- a single Pt adatom at an A step (with a square microfacet) of Zr(0001): GGA-PBEsol distance to the nearest Zr atom (at the step's foot) 2.62 Å, magnitude of its Hirshfeld spin moment (at the step's foot) 0.00 μB
- a single P adatom on bare ZrN(100): r2SCAN+rVV10 (remark: the program warned about an electronic state) distance to the nearest Zr atom (at the easiest hop's saddle) 2.61 Å, height above the clean surface's outermost atom (at the easiest hop's saddle) 2.15 Å, Bader charge (at the easiest hop's saddle) -1.03 e, magnitude of its Hirshfeld spin moment (at the easiest hop's saddle) 0.62 μB